Calculated properties

MgLa4Zn3 (space group Pmmm), Hf substituting for La (next to 6 La, 2 Mg and 6 Zn), 1 in 16 by r²SCAN → substitution energy E_sub 0.95 eV
Ag3AsS4 (space group Pmn21), Se(S) center (site 1 of 3), substituted fraction x = 1/16 by GAM (remark: doubtful: it includes the strain energy of another functional's geometry) → substitution energy E_sub 0.16 eV
Zr2Pt2GaAl (space group P-6m2), Hg substituting for Ga, 1 in 6 by r²SCAN (remark: doubtful) → substitution energy E_sub 1.20 eV
inverse spinel Fe2NiO4 (space group Imma), Ga(Ni) center, substituted fraction x = 1/4 by r²SCAN → substitution energy E_sub -2.14 eV
YSc2Al (space group P4mm), Sn substituting for Al, 1 in 8 by PET-OMat-S (machine-learned potential) → substitution energy E_sub -0.44 eV
SrIrZnO5 (space group C2/c), Cd substituting for Zn, 1 in 4 by r²SCAN → substitution energy E_sub 1.33 eV
In2Ga2BAs5 (space group I-4m2), Si substituting for B, 1 in 5 by r²SCAN (remark: doubtful) → substitution energy E_sub -1.40 eV
SnIr (space group P-3m1), Co(Ir) center, substituted fraction x = 1/18 by HSE (remark: doubtful: it includes the strain energy of another functional's geometry) → substitution energy E_sub 1.34 eV
MnTa3 (space group P4/mmm), Hf(Ta) center (13-fold site), substituted fraction x = 1/24 by r²SCAN → substitution energy E_sub 0.31 eV
CuAgAuPd (space group P4mm), Zn(Au) center, substituted fraction x = 1/8 by HSE (remark: doubtful: it includes the strain energy of another functional's geometry) → substitution energy E_sub -0.15 eV
BiTl2YS4 (space group P2/m), Zr(Bi) center, substituted fraction x = 1/4 by HSE (remark: doubtful: it includes the strain energy of another functional's geometry) → substitution energy E_sub -3.04 eV
AlCoY2 (space group P4/mmm), Sn(Al) center, substituted fraction x = 1/8 by BEEF-vdW (remark: doubtful: it includes the strain energy of another functional's geometry) → substitution energy E_sub -0.45 eV
Cu2HgSnS2Te2 (space group Fmm2), Ag substituting for Hg, 1 in 4 by r2SCAN+SOC (remark: doubtful: it includes the strain energy of another functional's geometry) → substitution energy E_sub 0.05 eV
AlTa2TiC2 (space group P63/mmc), Sn(Al) center, substituted fraction x = 1/8 by GGA-PBEsol → substitution energy E_sub 0.46 eV
Ti3Ta5C8 (space group C222), Mg(Ti) center (site 2 of 2), substituted fraction x = 1/6 by SCAN+rVV10 (remark: doubtful: it includes the strain energy of another functional's geometry) → substitution energy E_sub 2.78 eV
Pd2CaGeSi (space group I4mm), Al(Si) center, substituted fraction x = 1/5 by GGA-PBEsol → substitution energy E_sub 0.24 eV
Sr2Hf3S8 (space group C2/m), O substituting for S (site 2 of 3), 1 in 16 by GGA-PBEsol → substitution energy E_sub -2.38 eV
Ir3Ru3W2 (space group P-6m2), Hf(W) center (site 1 of 2), substituted fraction x = 1/6 by MACE-MPA-0 (machine-learned potential) → substitution energy E_sub -0.69 eV
AuPd3La2Sb4 (space group C222), Si(Sb) center (site 2 of 3), substituted fraction x = 1/12 by r2SCAN+SOC (remark: doubtful: it includes the strain energy of another functional's geometry) → substitution energy E_sub -0.07 eV
Sn2Ge9Si (space group P3m1), Ga(Ge) center (site 7 of 9), substituted fraction x = 1/36 by r²SCAN (remark: doubtful) → substitution energy E_sub -0.07 eV
TaTe4 (space group C2/c), Co(Ta) center, substituted fraction x = 1/6 by LDA (remark: doubtful: it includes the strain energy of another functional's geometry) → substitution energy E_sub 2.50 eV
BiN9 (space group P-1), C(N) center (site 1 of 9), substituted fraction x = 1/36 by r2SCAN+D3(BJ)-ATM → substitution energy E_sub 2.17 eV
6R-TaS2 (space group R3m), Bi substituting for S (site 4 of 4), 1 in 16 by rVV10 → substitution energy E_sub 2.30 eV
ZrCuGa (space group F-43m), Ti substituting for Zr, 1 in 8 by r2SCAN-L (remark: doubtful: it includes the strain energy of another functional's geometry) → substitution energy E_sub 0.58 eV